Computed values

Calculations on the etch step (*Ge)(*GeF)GeF2 + HCl(g) → (*Ge)GeClF2 + *GeHF (HCl breaking the Ge-Ge chain bond; once the site has reacted with 1 F2) on Ge(110) with a monolayer of F (one on each outermost Ge atom) (A_cell = 1.36 nm²) with r2SCAN+rVV10 (remark: so low a frequency is only rough) yield a lower bound on the imaginary frequency of the transition state of 131 1/cm.
Calculations on the etch step (*Si)(*SiH)2Si(OH) + H2O(g) + NH3(g) → (*SiH)2Si(OH)2 + *SiH + NH3(g) (H2O breaking the Si-Si back bond, with NH3 as the proton's relay) on Si(110), with one H on each top Si atom (1.25 nm² cell) with r2SCAN+rVV10 (remark: the saddle covers only a later part of the step) yield a lower bound on the imaginary frequency of the transition state of 1066 1/cm.
Calculations on the reaction O-GeH3* + NH3 → O-GeH2(NH2)* + H2 (co-reactant's ligand exchange; following O-H* + Ge2H6 → O-GeH3* + GeH4; the grafted Ge is bonded to one O of the surface; GeH3 = germyl) on α-cristobalite SiO2(101) with 4.9 single silanols per nm² (1.63 nm² cell) with r2SCAN+rVV10 yield a lower bound on the imaginary frequency of the transition state of 834 1/cm.
Calculations on the reaction O-GaCl2* + H2O → O-GaCl(OH)* + HCl (co-reactant's ligand exchange; following O-H* + GaCl3 → O-GaCl2* + HCl; the grafted Ga is bonded to one O and one OH of the surface) on wurtzite ZnO(0001) with a bridging hydroxyl coverage of 5.6 OH/nm² (in-plane supercell area 1.08 nm²) with r2SCAN+rVV10 (remark: the polar slab has an unscreened field; the reference surface relaxed to a lower form; the saddle covers only part of the step) yield a lower bound on the imaginary frequency of the transition state of 210 1/cm.
With r2SCAN+rVV10, we obtain for the etch step (*Ge)2(*SiH)Ge• + IF5(g) → (*Ge)2(*SiH)GeF + IF4(g) (the dangling bond taking F from IF5) on hydrogen-passivated Si0.5Ge0.5(100)-2×1 surface with a single H bonded to every dimer atom (A_cell = 1.22 nm²) (remark: one random arrangement of the alloy; so low a frequency is only rough) a lower bound on the imaginary frequency of the transition state of 169 1/cm.